First-principles data

With OFR2, we obtain for a neutral Cu vacancy in BaSrCu$_{2}$S$_{2}$F$_{2}$ (space group P4mm) (32-atom cell, from the pure elements) (remark: doubtful: it includes the strain energy of another functional's geometry) a formation energy of 0.2 eV.
With DFT-PBEsol, we obtain for a neutral Ag vacancy in FrAg$_{2}$CuSe$_{2}$ (space group C2/m) (24-atom cell, from the pure elements) a formation energy of 1.1 eV.
With DFT-r2SCAN, we obtain for neutral C at an interstitial site in BaInGe (space group P3m1) (27-atom cell, from the pure elements) a formation energy of 2.9 eV.
With MACE-MPA-0 (machine-learned potential), we obtain for a neutral O vacancy (site 3 of 4) in BaAl4O7 (space group C2/c) (48-atom cell, from the pure elements) a formation energy of 6.3 eV.
With DFT-r2SCAN, we obtain for a neutral Ca vacancy in BaCaCuBiO$_{5}$ (space group P4mm) (36-atom cell, from the pure elements) a formation energy of 7.3 eV.
With DFT-PBEsol, we obtain for a neutral Sr vacancy in SrAl2Se2Te2 (space group Cccm) (28-atom cell, from the pure elements) (remark: doubtful) a formation energy of 6.0 eV.
Calculations on a neutral Te-on-Ti antisite defect in Ti$_{4}$SnTe$_{8}$ (space group I-4m2) (26-atom cell, from the pure elements) with DFT-r2SCAN yield a formation energy of 3.2 eV.
Calculations on a neutral Al vacancy in Mg$_{3}$Pt$_{3}$Al$_{2}$ (space group P6$_{3}$/mcm) (32-atom cell, from the pure elements) with PET-OMAD-S (machine-learned potential) yield a formation energy of 2.2 eV.
With MACE-MPA-0+D3(BJ) (machine-learned potential), we obtain for a neutral Ca vacancy in Ca$_{2}$PbI$_{6}$ (space group P-31m) (27-atom cell, from the pure elements) a formation energy of 6.2 eV.
With DFT-PBEsol, we obtain for a neutral Zn vacancy (5-fold site) in Sr$_{2}$PtZn$_{3}$Ge$_{4}$ (space group P-4m2) (30-atom cell, from the pure elements) (remark: doubtful) a formation energy of 0.8 eV.
Calculations on a neutral Ni interstitial in NiBi$_{2}$O$_{6}$ (space group Pnnm) (36-atom cell, from the pure elements) with DFT-HSE06 (remark: doubtful: it includes the strain energy of another functional's geometry) yield a formation energy of -4.2 eV.
With SevenNet-l3i5 (machine-learned potential), we obtain for a neutral N vacancy (site 2 of 3) in Ca2MnWN4 (space group Pmn21) (32-atom cell, from the pure elements) a formation energy of 2.9 eV.
With DFT-PBEsol, we obtain for a neutral Mg-on-Sn antisite defect in Mg$_{3}$Ir$_{2}$RhSn$_{3}$ (space group P-62m) (27-atom cell, from the pure elements) (remark: doubtful) a formation energy of 0.4 eV.
Calculations on a neutral In-on-Mg antisite (site 2 of 2) in SrMg6In6 (space group C2/m) (26-atom cell, from the pure elements) with DFT-HSE06 (remark: doubtful: it includes the strain energy of another functional's geometry) yield a formation energy of 0.2 eV.
With DFT-r2SCAN, we obtain for a neutral Pt-on-Rh antisite in La3Rh2PtSn3 (space group P31m) (27-atom cell, from the pure elements) a formation energy of -0.8 eV.
Calculations on a neutral Al vacancy (12-fold site) in YAg$_{4}$Al$_{8}$ (space group C2/m) (26-atom cell, from the pure elements) with DFT (LDA) (remark: doubtful: it includes the strain energy of another functional's geometry) yield a formation energy of 0.4 eV.
Calculations on neutral F at an interstitial site in InGaAlSb$_{3}$ (space group P3m1) (36-atom cell, from the pure elements) with r2SCAN+D3(BJ)-ATM yield a formation energy of -3.4 eV.
With DFT-r2SCAN, we obtain for a neutral P vacancy (site 1 of 2) in In7P2Sb5 (space group Cm) (42-atom cell, from the pure elements) a formation energy of 2.4 eV.
With rVV10, we obtain for a neutral Se vacancy (site 1 of 4) in In$_{3}$GaTe$_{2}$Se$_{2}$ (space group P3m1) (48-atom cell, from the pure elements) a formation energy of 2.3 eV.
Calculations on a neutral Se vacancy (site 4 of 5) in Be$_{2}$Zn$_{3}$Se$_{5}$ (space group R3m) (40-atom cell, from the pure elements) with r2SCAN+D4 yield a formation energy of 5.4 eV.
Calculations on a neutral Al vacancy in Au$_{7}$CuAl$_{2}$ (space group I4/mmm) (30-atom cell, from the pure elements) with BEEF-vdW (remark: doubtful: it includes the strain energy of another functional's geometry) yield a formation energy of 0.7 eV.
With DFT-PBEsol, we obtain for a neutral Zn-on-Ag antisite defect in Mg$_{3}$Y$_{3}$Ag$_{2}$Zn (space group P31m) (27-atom cell, from the pure elements) a formation energy of 0.1 eV.
With BEEF-vdW, we obtain for a neutral Ga vacancy in V$_{3}$GaC$_{2}$ (space group P6$_{3}$/mmc) (48-atom cell, from the pure elements) (remark: doubtful: it includes the strain energy of another functional's geometry) a formation energy of 2.2 eV.
With DFT-HSE06, we obtain for a neutral Ge vacancy in Si$_{4}$GeSn$_{3}$ (space group Pmm2) (32-atom cell, from the pure elements) (remark: doubtful: it includes the strain energy of another functional's geometry) a formation energy of 2.3 eV.
With DFT-r2SCAN, we obtain for a neutral Co interstitial in Sc$_{6}$CoTe$_{2}$ (space group P-62m) (27-atom cell, from the pure elements) a formation energy of 0.5 eV.
With DFT-r2SCAN, we obtain for a neutral S interstitial in CaSb$_{2}$S$_{4}$ (space group P1) (28-atom cell, from the pure elements) (remark: doubtful: it includes the strain energy of another functional's geometry) a formation energy of 0.7 eV.
With DFT-HSE06, we obtain for a neutral Zn-on-Cu antisite defect (site 2 of 3) in Ca$_{2}$Cu$_{4}$ZnGe$_{3}$ (space group P-4m2) (30-atom cell, from the pure elements) (remark: doubtful: it includes the strain energy of another functional's geometry) a formation energy of 0.0 eV.
Calculations on a neutral Pt vacancy in ScPtPd$_{2}$ (space group P4/mmm) (32-atom cell, from the pure elements) with DFT-PBEsol yield a formation energy of 2.3 eV.
Calculations on a neutral O interstitial in AgFeS$_{2}$O$_{8}$ (space group C2/m) (36-atom cell, from the pure elements) with DFT-r2SCAN (remark: not the ground state) yield a formation energy of 2.0 eV.
With vdW-DF2, we obtain for a neutral vacancy on the sulfur sublattice (site 5 of 5) in Mo3ReS5Se3 (space group Cm) (relative to the pure elements, supercell of 24 atoms) (remark: doubtful: it includes the strain energy of another functional's geometry) a formation energy of 2.5 eV.
Calculations on a neutral Y vacancy in Y4FeGa12 (space group Im-3m) (34-atom cell, from the pure elements) with DFT-PBEsol (remark: doubtful) yield a formation energy of 3.3 eV.
Calculations on a neutral Ti vacancy (next to 5 C and 1 N) in TiNbCN (space group P4mm) (32-atom cell, from the pure elements) with DFT-r2SCAN yield a formation energy of 4.7 eV.